First-principles data

Within transition-state theory on r2SCAN+rVV10, the reaction O-V(NEtMe)3* → O-VH(NEtMe)2* + MeN=CHMe (β-hydride elimination; following O-H* + V(NEtMe)4 → O-V(NEtMe)3* + HNEtMe; the grafted V is bonded to one O of the surface) on hydroxylated α-cristobalite SiO2(101) with 4.9 single silanols per nm² (1.63 nm² cell) (remark: not checked against measurements; the products lie above the transition state) is found to have a log10 k (k in s⁻¹) at 100 °C of -10.5, a log10 k (k in s⁻¹) at 200 °C of -5.7, a log10 k (k in s⁻¹) at 300 °C of -2.5 and a log10 k (k in s⁻¹) at 400 °C of -0.3.